| Formula | Space group | System | Theory | Remark | Result | lab value |
|---|---|---|---|---|---|---|
| Ca2CuPt2 | C2/c | - | r2SCAN | - | principal component of the electric field gradient at the platinum site -36.9 ×10²¹ V/m²; Pt quadrupolar asymmetry parameter ηQ 0.77 | - |
| Rb | Im-3m | - | MS2 | - | bulk modulus B 3 GPa | bulk modulus 2.5 GPa (bcc) |
| C2H4Ba2F2O6S2 | P21/c | - | r²SCAN+rVV10 and r²SCAN | - | electron polaron mass 4.7 m_0 | - |
| F5HfRb | Cmce | Ba-on-Rb substitution, at the chemical potential limit most favorable to the defect | r²SCAN with HSE06 band edges | further charges may be stable | E_f(q = 0, EF = E_VBM) 1.01 eV | - |